Computed values

VSnSe2Te2 in P2/m by r²SCAN+D3(BJ) (remark: not the ground state; doubtful: it relaxed to a cell whose proportions differ from the given one's by over 8%) → net magnetization 0.29 Bohr magnetons per atom
CrWB4 in P6/mmm by optB86b-vdW → net magnetization 0.22 Bohr magnetons per atom
CoCuAl in P3m1 by HSE06 → net magnetization 0.63 Bohr magnetons per atom
Co3Pd4Ni in Pmm2, under uniaxial strain of +0.5% in the [010] direction by HSE12s → net magnetization 1.15 Bohr magnetons per atom
RuCo2Pt5Ni2 in P2/m by HSE06 → net magnetization 1.04 Bohr magnetons per atom
Fe2InGa3Se8 in C2, in the ferromagnetic phase by HSEsol → net magnetization 0.57 Bohr magnetons per atom
Ca2V3O8 in C2/m, -0.75% biaxial strain in the (001) plane by HISS → net magnetization 0.23 Bohr magnetons per atom
MgGd2FeO6 in C2/m, at 6 GPa by PBEsol → net magnetization 1.60 Bohr magnetons per atom
Mn4ZnGaN2 in P-6m2 by PBEsol → net magnetization 0.83 Bohr magnetons per atom
Cu2Cr3SbSe8 in R-3m, ++− spin pattern by PBEsol → net magnetization 0.19 Bohr magnetons per atom
Ti2Re2S3Te5 in P3m1 by r²SCAN+rVV10 (remark: doubtful) → net magnetization 0.07 Bohr magnetons per atom
C14H20MnN2O10 in P-1 by r2SCAN → net magnetization 0.11 Bohr magnetons per atom
Fe6Al2O in Fm-3m, 120° magnetically ordered state by SOGGA → net magnetization 0.00 Bohr magnetons per atom
Ir2CoZn in C2/m, parallel spins by PBEsol → net magnetization 0.41 Bohr magnetons per atom
Cu4As6N12O in I-43m, under an applied pressure of 3 GPa by HSE06 → net magnetization 0.17 Bohr magnetons per atom
A-site-ordered BaNdMn2O6 by PBEsol → net magnetization 1.00 Bohr magnetons per atom
orthorhombic MnCoSi in Pnma by r2SCAN → net magnetization 1.30 Bohr magnetons per atom
TaMn2B4 in Immm by MS-B86bl → net magnetization 0.59 Bohr magnetons per atom
Sr2CuCrO3S in Pmmn, spins up-up-down-down by TASK → net magnetization 0.00 Bohr magnetons per atom
Pt2Co5Cu in Cmmm by LDA → net magnetization 1.08 Bohr magnetons per atom
Mn3Fe3PdNi in Cmcm, under an applied pressure of 4.5 GPa by MS-B86bl → net magnetization 2.05 Bohr magnetons per atom
RbNiVO4 in Pnma by r2SCAN → net magnetization 0.00 Bohr magnetons per atom
UFe2P2 in P4/nmm by LDA+SOC → net magnetization 0.01 Bohr magnetons per atom
MnFeGe2 in P4/mmm, (100) in-plane biaxial strain of -0.75% by r2SCAN (remark: doubtful: this method may have relaxed the cell to another structure than the given one) → net magnetization 1.19 Bohr magnetons per atom